Simulation summary

CsLiSn2 [P63/mmc, hexagonal] | r2SCAN+rVV10 | calculated band gap: 0.6 eV
SbAsTeSe2 [P21/c, monoclinic] | HSE06+D3 | calculated band gap: 1.0 eV
AgPaO3 [R-3c, rhombohedral] | r2SCAN+rVV10 | calculated band gap: 2.7 eV
Ba2NiF6 [I4/mmm] | r2SCAN+U+rVV10 | calculated band gap: 5.0 eV
RbAg2I3 [Pnma] | HSE06 | calculated band gap: 3.2 eV
KGdSnO4 [P-421m, tetragonal] | HSE06 | calculated band gap: 3.8 eV
Ca3Ir3In [Cmcm, orthorhombic] | r2SCAN | calculated band gap: 0.0 eV
Mg3V5O8 [R-3m] | r2SCAN+U | calculated band gap: 2.0 eV
FeAl6 [Cmcm, orthorhombic] | r2SCAN | calculated band gap: 0.0 eV
MgZnO2 [R-3m, rhombohedral] | HSE06 | calculated band gap: 4.5 eV; vs lab value: Mg0.5Zn0.5O (alloy): band gap = 4.5 eV (film)
GdBi17Te17Se18S [Cm] | HSE06 | calculated band gap: 0.8 eV
Ca9La2O12 [P-3m1, trigonal] | HSE06 | calculated band gap: 4.9 eV
SrAgAs [P63/mmc, hexagonal] | r2SCANh | calculated band gap: 0.5 eV
Cs3Mg2ZnSb3 [Pmmn] | HSE06+D3 | calculated band gap: 0.8 eV
Na18MnV5Cl36 [P2] | HSE06 | calculated band gap: 1.6 eV
SnSbO4 [Cmmm, orthorhombic] | r2SCAN+rVV10 | calculated band gap: 0.0 eV
Ag2CdGeTeSe3 [Cm, monoclinic] | HSE06 | calculated band gap: 0.7 eV
Sc3Ga2 [P4/mbm, tetragonal], without spin polarization | r2SCAN | calculated band gap: 0.0 eV
ScRu3Be2Al6 [P6/mmm, hexagonal] | r2SCAN | calculated band gap: 0.0 eV
ZrTiMnAl3 [P63mc, hexagonal] | r2SCAN | calculated band gap: 0.0 eV
Cu2InAlSe3S [P1, triclinic] | HSE06 | calculated band gap: 1.6 eV
FeSi16C15 [Cm] | HSE06 | calculated band gap: 3.0 eV
CaAgCl3 [R3c, rhombohedral] | r2SCAN+rVV10 | calculated band gap: 3.2 eV
LiZn4AuSi4F30 [P-1, triclinic] | HSE06 | calculated band gap: 2.6 eV
Sr3WO6 [Cc, monoclinic] | HSE06 | calculated band gap: 4.6 eV
CuAlBPN4 [I-4, tetragonal] | r2SCAN | calculated band gap: 2.6 eV
TlIn7P8S32 [P-4, tetragonal] | HSE06+D3 | calculated band gap: 2.7 eV
Ti2AgN [P4/nmm, tetragonal] | r2SCAN | calculated band gap: 0.0 eV
BeGa2SnAs4 [I-4] | HSE06 | calculated band gap: 1.3 eV
Al2O2(TeO3) [P-1, triclinic] | HSE06 | calculated band gap: 4.1 eV
Cs2BeAlTiO4(AsO4) [Pc, monoclinic] | HSE06 | calculated band gap: 5.1 eV
LiMgCdGaO4 [Pc, monoclinic] | HSE06 | calculated band gap: 3.8 eV